[HSE06] C interstitial near the SiO2/4H-SiC(11-20) interface, 2.5 Å into the amorphous SiO2 from interface 2, bonded to 2 O + 1 Si at charge +2, bonded to 2 O + 1 Si at charge -2 (remark: one site in one model; its rebonding leaves an atom further out short of a bond; the defect moves or rebonds away from this site): total spin magnetic moment (q = +2) = 0.00 Bohr magnetons, minimum bond length at the C atom (C–O bond), charge state +2 = 1.188 Å, intrinsic atomic orbital charge, C atom, q = +2 = 0.33 e